First-principles data

Crystal	System	Theory	Remark	Thermodynamic threshold energy at 0 K [eV]
gas-phase EI fragmentation of (TaF5)2 giving [TaF5]⁺ + TaF5 + 2e⁻	-	ωB97M-V//ωB97X-D3(BJ)	not checked against measurements	14.57
gas-phase ion-pair formation e⁻ + PCl2(NEtMe) → PCl2⁻ + NEtMe⁺ (rearranged) + e⁻	-	r2SCAN-D4//ωB97X-D3(BJ)	not checked against measurements	6.72
dissociative electron attachment to gas-phase MoCl(OH) forming OH⁻ and MoCl	-	B2GP-PLYP-D3(BJ)//ωB97X-D3(BJ)	not checked against measurements	2.35
the gas-phase dissociative ionization e⁻ + YO(OH) → YO + OH⁺ + 2 e⁻	-	ωB97M-V//ωB97X-D3(BJ)	not checked against measurements	17.64
gas-phase electron collision with CF3CH=CF2 that yields a singly charged atomic fluorine cation, neutral CF3CHCF and 2 free electrons	parent molecule: 1,1,3,3,3-pentafluoropropene	B2GP-PLYP-D3(BJ)//ωB97X-D3(BJ)	this method's mean absolute error is over its lab check's limit	22.78
gas-phase dissociative electron attachment e⁻ + ZnCl(OtBu) → Zn(OtBu) + Cl⁻	-	r2SCAN-D4//ωB97X-D3(BJ)	not checked against measurements	0.88
reaction BCl(AsH3)(g) + e⁻ → B(AsH3)⁺(g) + Cl⁻(g) + e⁻	-	r2SCAN-D4//ωB97X-D3(BJ)	not checked against measurements; the neutral has a lower form	8.34
the gas-phase dissociative electron attachment e⁻ + TaCl4Br → TaCl4 + Br⁻	-	ωB97M-V//ωB97X-D3(BJ)	not checked against measurements	-0.49
the gas-phase dissociative ionization e⁻ + SeH(NCO) → SeH + NCO⁺ + 2 e⁻	-	CCSD(T)//ωB97X-D3(BJ)	not checked against measurements	14.16
dissociative electron capture by gaseous CClBr to give CCl + Br⁻	-	PBE0-D3(BJ)//ωB97X-D3(BJ)	not checked against measurements	-0.58
the gas-phase dissociative ionization e⁻ + Ti(C5Me5)(OMe) → Ti(OMe) + C5Me5⁺ + 2 e⁻	-	r2SCAN-D4//ωB97X-D3(BJ)	not checked against measurements; a ground state's spin is unsure	10.79
the gas-phase dissociative electron attachment e⁻ + Ta(NtBu)(NMe2)3 → Ta(NMe2)3 + NtBu⁻	-	ωB97M-V//ωB97X-D3(BJ)	not checked against measurements	5.86
gas-phase DEA reaction ZrFCl2 + e⁻ → ZrFCl⁻ + Cl	-	B2GP-PLYP-D3(BJ)//ωB97X-D3(BJ)	not checked against measurements; a ground state's spin is unsure	4.07
gas-phase electron-impact dissociative ionization W(CO)(NO) + e⁻ → NO⁺ + W(CO) + 2e⁻	-	CCSD(T)//ωB97X-D3(BJ)	not checked against measurements; some of this molecule's thresholds have a large triples correction; spin-contaminated; a ground state's spin is unsure	12.76
the gas-phase dissociative electron attachment e⁻ + AlH3(NHMe2) → AlH2(NHMe2)⁻ + H	-	r2SCAN-D4//ωB97X-D3(BJ)	not checked against measurements	3.38
gas-phase dissociative ionization e⁻ + RuMe4 → RuMe3 + CH3⁺ + 2 e⁻	-	PBE0-D3(BJ)//ωB97X-D3(BJ)	not checked against measurements	12.58
dissociative electron ionisation of an isolated HfCl4(CO) molecule into HfCl3(CO)⁺, atomic chlorine and 2 outgoing electrons	-	PBE0-D3(BJ)//ωB97X-D3(BJ)	not checked against measurements	11.78
reaction SiH2F(g) + e⁻ → SiHF⁺(g) + H⁻(g) + e⁻	-	B2GP-PLYP-D3(BJ)//ωB97X-D3(BJ)	not checked against measurements	11.30
the gas-phase ion-pair formation e⁻ + MoCl3I → MoCl3⁺ + I⁻ + e⁻	-	CCSD(T)//ωB97X-D3(BJ)	not checked against measurements; some of this molecule's thresholds have a large triples correction	8.12
reaction SnHI(g) + e⁻ → SnH⁺(g) + I⁻(g) + e⁻	-	ωB97M-V//ωB97X-D3(BJ)	not checked against measurements	6.93
dissociative electron capture by ZrCl to give Zr + Cl⁻ in the gas phase	-	ωB97M-V//ωB97X-D3(BJ)	not checked against measurements; a ground state's spin is unsure; an atom's spin-orbit lowering may be too small	1.05
the gas-phase ion-pair formation e⁻ + SiCpMe3 → SiCpMe2⁺ + CH3⁻ + e⁻	-	ωB97M-V//ωB97X-D3(BJ)	not checked against measurements	9.32
gas-phase dissociative electron attachment e⁻ + WCp → W + Cp⁻	-	CCSD(T)//ωB97X-D3(BJ)	not checked against measurements; some of this molecule's thresholds have a large triples correction; a ground state's spin is unsure; a structure keeps a stray imaginary mode	1.62
dissociative electron ionisation of an isolated PO2(OH) molecule into PO(OH)⁺, atomic oxygen and 2 outgoing electrons	-	r2SCAN-D4//ωB97X-D3(BJ)	not checked against measurements	15.77
gas-phase dissociative electron attachment e⁻ + Ta(NMe2)5 → Ta(NMe2)4⁻ + NMe2	-	PBE0-D3(BJ)//ωB97X-D3(BJ)	not checked against measurements	3.21
gas-phase dissociative ionization e⁻ + Hf(vinyl)4 → Hf(vinyl)3⁺ + C2H3 + 2 e⁻	-	B2GP-PLYP-D3(BJ)//ωB97X-D3(BJ)	not checked against measurements	9.40
the gas-phase dissociative ionization e⁻ + Rh(CNMe) → Rh + CNMe⁺ + 2 e⁻	CNMe: methyl isocyanide	CCSD(T)//ωB97X-D3(BJ)	not checked against measurements; some of this molecule's thresholds have a large triples correction; a ground state's spin is unsure; an atom's spin-orbit lowering may be too small	13.41
OH⁻ + Y DEA channel of gaseous Y(OH)	-	PBE0-D3(BJ)//ωB97X-D3(BJ)	not checked against measurements; an atom's spin-orbit lowering may be too small	3.85
gas-phase ion-pair formation e⁻ + In(MeCp) → In⁺ + MeCp⁻ + e⁻	-	r2SCAN-D4//ωB97X-D3(BJ)	not checked against measurements	7.39
the gas-phase dissociative ionization e⁻ + Co(EtCp) → Co⁺ + EtCp + 2 e⁻	-	PBE0-D3(BJ)//ωB97X-D3(BJ)	not checked against measurements	10.31
the gas-phase dissociative electron attachment e⁻ + AuCl(C2H4) → Au(C2H4)⁻ (as loosely held pieces) + Cl	-	PBE0-D3(BJ)//ωB97X-D3(BJ)	not checked against measurements	2.83
gas-phase ion-pair formation e⁻ + Mg(SMe)2 → Mg(SMe)⁺ + SMe⁻ + e⁻	-	r2SCAN-D4//ωB97X-D3(BJ)	not checked against measurements	8.46